{"formula": "hexagonal AlSb (aluminum antimonide)", "sg": "P6_3/mmc, #194", "xc": "PBEsol+D3(BJ)", "DOS within ~0.2 eV of EF [states/eV per atom]": 0.370, "mean Fermi velocity ⟨vF⟩ [10⁵ m/s]": 8.162}
{"formula": "tetragonal ordered NiVSi1.5Ge0.5", "sg": "P4mm, #99", "xc": "optPBE-vdW", "DOS within ~0.2 eV of EF [states/eV per atom]": 0.718}
{"formula": "rhombohedral GaRhV3Nb3", "sg": "R3, #146", "xc": "LDA", "DOS within ~0.2 eV of EF [states/eV per atom]": 1.244}
{"formula": "monoclinic Re2Lu2C3", "sg": "C2/m, #12", "xc": "MGGAC", "DOS within ~0.2 eV of EF [states/eV per atom]": 0.311}